Mg$_{8}$Ag$_{6}$Al [R-3, #148] by r²SCAN → closest Ag–Al contact distance 2.69 Å, closest Mg–Ag contact distance 2.78 Å
Ba2ScAlSe5 [Cmc21] by r²SCAN+rVV10 → closest Al–Se contact distance 2.33 Å, closest Sc–Se contact distance 2.59 Å, closest Ba–Se contact distance 3.20 Å
KTlB$_{2}$Br$_{8}$ [R-3, #148] by r²SCAN+rVV10 → closest B–Br contact distance 2.00 Å, closest K–Br contact distance 3.31 Å, closest Tl–Br contact distance 3.47 Å
Ta$_{2}$IrAl$_{3}$ [P6$_{3}$/mmc, #194] by r²SCAN → closest Ir–Al contact distance 2.51 Å, smallest tantalum–tantalum separation d$_{min}$ 2.87 Å